Task: estimate the optB86b-vdW result for W2NbCN2 (Cm) (remark: doubtful: it includes the strain energy of another functional's geometry).
Answer: energy of formation -0.69 eV/atom

Task: estimate the PET-OMAD-S (machine-learned potential) result for Bi2Pt (Fm-3m).
Answer: energy of formation -0.22 eV/atom

Q: What does PBEsol+D3 give for NaLiSe (R-3m)?
A: The energy of formation is -1.13 eV/atom.

Task: estimate the WC result for RhV (Cmmm).
Answer: energy of formation -0.39 eV/atom

Q: What does DFT-LDA give for AgPdC4N4 (Cmcm) (remark: doubtful: it includes the strain energy of another functional's geometry)?
A: The energy of formation is 0.56 eV/atom.

Task: estimate the rVV10 result for VYS4 (P-1).
Answer: energy of formation -1.41 eV/atom

Q: What does BLYP give for WHf2C3 (P-3m1)?
A: The energy of formation is -0.71 eV/atom.

Q: What does HSE06 hybrid DFT give for Ag2CO3 (P21/m) (remark: doubtful: it includes the strain energy of another functional's geometry)?
A: The energy of formation is -0.81 eV/atom.
In experiments on Ag2CO3 (P21/m), the formation enthalpy is -505.8 kJ/mol, or -0.8737 eV/atom (298 K).

Q: What does r2SCAN-L give for Ti2PtPdGa2 (P-6m2)?
A: The energy of formation is -0.70 eV/atom.

Q: What does PET-OMat-S (machine-learned potential) give for La2MgCa (Pmm2)?
A: The energy of formation is 0.01 eV/atom.

Q: What does r2SCAN+rVV10 give for ZrPt3S8 (P-3m1)?
A: The energy of formation is -0.85 eV/atom.

Q: What does r2SCAN+SOC give for In3LiSb2Te2 (P-4m2)?
A: The energy of formation is -0.51 eV/atom.

Task: estimate the DFT (PBEsol) result for Cd4HgSe5 (R3m).
Answer: energy of formation -0.50 eV/atom

Task: estimate the MACE-MPA-0 (machine-learned potential) result for Ru2GaAl (P4/mmm).
Answer: energy of formation -0.48 eV/atom

Q: What does SCAN give for AlGaYLa (Amm2)?
A: The energy of formation is -0.59 eV/atom.

Task: estimate the vdW-DF2 result for TaNbC (P2_1/m).
Answer: energy of formation -0.54 eV/atom

Task: estimate the WC result for TiSi4C5 (I-4) (remark: doubtful: it includes the strain energy of another functional's geometry).
Answer: energy of formation -0.15 eV/atom

Task: estimate the PET-OMat-S (machine-learned potential) result for Sn4Ga2Au2SrBa (Amm2).
Answer: energy of formation -0.53 eV/atom

Q: What does DFT (PBEsol) give for CsRbNa4Cu2S4 (Cmmm)?
A: The energy of formation is -0.89 eV/atom.

Task: estimate the DFT (PBEsol) result for TiNbZrN3 (P-3m1).
Answer: energy of formation -1.64 eV/atom

Task: estimate the DFT-LDA result for ZnAu2Al (Cm) (remark: doubtful: it includes the strain energy of another functional's geometry).
Answer: energy of formation -0.31 eV/atom

Q: What does rev-vdW-DF2 give for Au4Cs6BrCl (I4/mmm)?
A: The energy of formation is -0.89 eV/atom.

Task: estimate the DFT-LDA result for In2TeS (Pmn2_1).
Answer: energy of formation -0.43 eV/atom

Q: What does PET-MAD-S 1.6+D3(BJ) (machine-learned potential) give for Cd4PbSe5 (Imm2)?
A: The energy of formation is -0.66 eV/atom.

Task: estimate the BEEF-vdW result for YZrAg2 (Amm2) (remark: doubtful: it includes the strain energy of another functional's geometry).
Answer: energy of formation -0.03 eV/atom

Task: estimate the DFT-LDA result for EuGe2-type calcium disilicide (P-3m1).
Answer: energy of formation -0.44 eV/atom
In experiments on CaSi2 (C12, R-3m), the formation enthalpy is -151 kJ/mol (298 K).

Q: What does r2SCAN+D3(BJ) give for TlSbS3 (Cmc2_1)?
A: The energy of formation is -0.28 eV/atom.

Q: What does OFR2 give for PtSrSb2 (Cmmm)?
A: The energy of formation is -0.77 eV/atom.

Q: What does r2SCAN meta-GGA give for NbZrCB (P4/mmm)?
A: The energy of formation is -0.68 eV/atom.

Task: estimate the MS-B86bl result for AcSr2NaTe4 (P2/m).
Answer: energy of formation -1.61 eV/atom

Task: estimate the PET-MAD-S 1.6 (machine-learned potential) result for Bi2Sn2ZrTi (P4mm).
Answer: energy of formation -0.29 eV/atom

Q: What does HSE06 hybrid DFT give for W3Ta2Mo (Amm2) (remark: doubtful: it includes the strain energy of another functional's geometry)?
A: The energy of formation is -0.13 eV/atom.